Simulation summary

According to HSE06+D3(BJ), a near-interface V_W in a-Al₂O₃/1L WSe₂ (3.2 Å into the 2D WSe₂ monolayer from interface 2, 6 Se nearest neighbours) (remark: one site in one model; a metastable level; the carrier is trapped on other atoms nearby; this method missed its lab check) has a thermodynamic charge transition level ε(-1/-2) relative to the valence band maximum of monolayer WSe₂ of 1.03 eV, a (-1/-2) thermodynamic charge transition level referenced to the conduction-band minimum of monolayer WSe₂, positive downward of 0.72 eV, an Et − Ev (-1/-2), a-Al₂O₃ of 3.22 eV and a (-1/-2) charge transition level below the CBM of amorphous Al₂O₃ of 2.22 eV.
At the PBEsol level, F diffusion along the coincidence interface of Rh(111) with bcc Ta(110) (matched at 6:5 surface cells, rotated by 19.5°, Ta strained by -0.4% and -2.4%) (remark: the same calculation in r2SCAN missed its lab check; an idealized interface; the defect probably lies lower away from the interface) shows a F_i migration barrier, [1̄01] direction of 0.01 eV and a F_i migration barrier, [12̄1] direction of 2.52 eV.
According to HSE06 on r2SCAN geometries, an O atom (of a hydroxyl; neighbours Zn at 1.99 Å (which has 4 O), Zn at 2.03 Å (4 O), Zn at 2.12 Å (6 O); H at 0.986 Å; 0.99 Å from the defect) at interstitial H (charge +1; as a hydroxyl; nearest metals Zn at 2.3 Å, Zn at 2.4 Å, In at 2.5 Å, Zn at 2.5 Å and Zn at 2.6 Å) in amorphous In-Zn oxide (In:Zn = 1:2) (remark: such values missed their lab check; a learned potential made the glass) has a ¹⁷O quadrupole coupling constant (C_Q) of -5.05 MHz and an asymmetry ηQ of the quadrupole coupling tensor of 0.41.
According to binary-encounter-Bethe (BEB) theory on Hartree-Fock orbitals with an ωB97M-V threshold, gaseous NiH(dmamp) (name: (1-dimethylamino-2-methyl-2-propoxo)hydridonickel) (remark: not checked against measurements; its ionization threshold is unsure) has an electron-impact total ionization cross section (TICS) at 70 eV of 20.6 Å², an electron-impact total ionization cross section (TICS) at 100 eV of 20.7 Å², an electron-impact total ionization cross section (TICS) at 200 eV of 17.4 Å², an electron-impact total ionization cross section (TICS) at 500 eV of 10.8 Å² and an electron-impact total ionization cross section (TICS) at 1000 eV of 6.70 Å².
According to RPBE, diffusion of the pair of substitutional W and a vacancy on Al sites in bulk θ-CuAl2 (remark: not checked against measurements) has a migration activation energy of 1.06 eV.
At the PBEsol on r2SCAN geometries level, Co on Os's site in OsAl in Pm-3m (remark: not checked against measurements) shows a dissolution energy of Co with elemental bulk Co and Os as reference states of -0.31 eV.
At the RPBE//rev-vdW-DF2 level, Cl transfer to the surface (SiCl₄* → SiCl₃* + Cl*) on the Si-terminated (112) slab of tetragonal WSi₂ with a preadsorbed N layer of 7.2 atoms nm⁻² (in-plane cell area 1.24 nm²) (remark: not checked against measurements; the surface itself rearranges) shows a ΔrE for separately adsorbed species of -1.17 eV.
At the r2SCAN ΔSCF on r2SCAN+rVV10 geometries level, a Hf atom (bonded to 3 N and 5 C, and to F of the surface) of intact adsorbed HfCp(NMe2)3 on silicon (100) surface in the 2×1 reconstruction with one fluorine atom bonded to each dimer atom (surface coverage 0.85 nm⁻²) (remark: not checked against measurements; partly dissociated, with a bond stretched by over 18%; at best metastable, as a reacted form is lower; less sure for a transition metal in a compound) shows a Hf 4f7/2 CLS (reference: Hf coordinated to 3 N and 5 C in a free CpHf(NMe2)3 molecule) of 1.50 eV, an initial-state part of the Hf 4f7/2 shift (relative to Hf bonded to 3 N and 5 C in gaseous HfCp(NMe2)3) of 2.52 eV and a final-state (screening) part of the Hf 4f7/2 shift (relative to Hf bonded to 3 N and 5 C in gaseous HfCp(NMe2)3) of -1.02 eV.